Within r2SCAN+rVV10, a surface Co atom (bonded to 9 Co, and to C of the adsorbate; level with the adsorbate-free surface's top heavy atom; one of 3 alike) beside the adsorbed product of the step AlMe3 → AlMe2* + Me* on pristine cobalt (0001) substrate (adsorption density 1.19 nm⁻²) (remark: the product may have lower forms) is found to have a shortest bond length Co-Co of 2.41 Å, a longest bond length Co-Co of 2.50 Å and a bond length Co-C (to the adsorbate) of 2.16 Å.